Simulation summary

compound; case; theory; remark; per-cell gain in infrared absorption intensity, given as that of one equally tall line [km/mol]
α-cristobalite SiO₂(101) surface with 4.9 single silanol groups per nm²; gain peak (mostly the symmetric C-H stretch of CH2 bonded to C and Mo) in the infrared difference spectrum (after less before, reacting groups only, field normal to the surface, 20 cm-1 line width) of the step O-MoCl4* + BEt3 → O-MoEtCl3* + BEt2Cl (earlier: MoCl5 binds at O-H and loses Cl as HCl), cell area 1.6 nm²; r2SCAN+rVV10; "not checked against measurements; the product may have lower forms"; 3.8